{"compound": "cubic LiTaPtZn", "space_group": "F-43m", "method": "DFT-LDA", "mean electron mass [electron masses]": 0.31}
{"compound": "tetragonal HfMo7", "space_group": "P4/mmm", "method": "DFT (PBEsol)", "density of states within about 0.2 eV of the Fermi level [states/eV per atom]": 0.503}